{"compound": "PdNi₃N (palladium nickel nitride)", "space_group": "No. 8", "method": "r2SCAN", "lattice constant a [Å]": 8.488, "lattice constant b [Å]": 5.484, "lattice constant c [Å]": 6.297}
{"compound": "PtAu₃ intermetallic", "space_group": "No. 12", "system": "neutral hydrogen in an interstitial position (Hᵢ), 32-atom supercell", "method": "r2SCAN", "largest shift of a host atom [Å]": 0.120}
{"compound": "Ti3Ir2Pd", "space_group": "P4/mmm", "method": "PET-OMat-S (machine-learned potential)", "lowest optical phonon at the zone centre (negative if imaginary) [cm⁻¹]": 62.71}
{"compound": "chalcopyrite CuGaTe₂", "system": "hafnium dopant on a copper site (Hf_Cu), 1/8 substitution", "experimental value": "undoped CuGaTe2 (chalcopyrite, I-42d): band gap = 1.23 eV", "method": "HSE06", "calculated widest gap near the Fermi level [eV]": 0.670, "calculated gap between filled and empty levels [eV]": 0.000, "net spin moment of the cell [μB]": 0.998, "largest spin moment on one atom [μB]": 0.476}